crystal & space group & system & theory & remark & equilibrium activation energy of diffusion by V vacancies, from its most stable site (V-rich) [eV] & equilibrium activation energy of diffusion by V vacancies, from its most stable site (N-rich) [eV] \\
\hline
V$_2$N & P-31m, trigonal & dissolved Y, rich limits set by the pure elements or spontaneous vacancies, ignoring other compounds & RPBE on r²SCAN geometries & the same calculation in r2SCAN missed its lab check & 4.54 & 3.26 \\